O vacancy with added NH near the a-Al₂O₃/a-InGaZnO₄ interface, within non-crystalline Al₂O₃, 0.4 Å from interface no. 2 by DFT-HSE06 (remark: one site in one model; not checked against measurements) → E_bind (>0 = bound) relative to free NH•, charge 0 before and after 5.20 eV
NH-decorated oxygen vacancy close to the a-SiO₂/a-InGaZnO₄ interface in model 2, within non-crystalline InGaZnO₄, 6.6 Å from interface no. 1 by HISS (remark: one site in one model; the passivant doesn't stay bonded at the defect; not checked against measurements) → E_bind (>0 = bound) relative to free NH•, charge +1 before and after 4.77 eV, E_bind (>0 = bound) relative to free NH•, charge 0 before and after 5.91 eV, binding energy with respect to the gas-phase NH radical (positive when bound) for E_F at the conduction band edge of amorphous InGaZnO₄ 5.91 eV